Computed values

* LaHCl₂ (#63): r²SCAN me* 2.34 m0
* thallium metaphosphate (TlPO₃) (#14): HSE12s calculated lowest direct bandgap 5.351 eV
* SrTiO3 (R-3), (10-11) surface, 4.4 Å film: HSE06 calculated energy gap 4.73 eV; vs lab value: bulk SrTiO3 (cubic perovskite, Pm-3m): band gap = 3.3 eV (indirect, approximate)
* Sr₄BiBr₅ (#12), neutral Va_Br defect (site 3 of 3), 30-atom cell: r²SCAN total spin magnetic moment of the cell 1 μ_B, maximum spin magnetic moment on a single atom 0.058 μ_B
* Gd2Te3 (Pnma), (100) surface, 11.9 Å film: r²SCAN magnetic moment 2.80 Bohr magnetons per atom
* MgCrO₃ (#148): r2SCAN+rVV10 density of electronic states g(E) within roughly 0.4 eV on either side of the Fermi level 0.453 states/eV per atom, spin polarization near EF 100 %, maximum spin magnetic moment on a single atom 1.884 μ_B
* ordered Mg₀.₅Hg₀.₅O (#15): MACE-MPA-0 (machine-learned potential) bulk modulus B0 91 GPa
* Zr₂ScRhCu₂Al₃ (#38): MACE-MPA-0 (machine-learned potential) formation enthalpy -0.61 eV/atom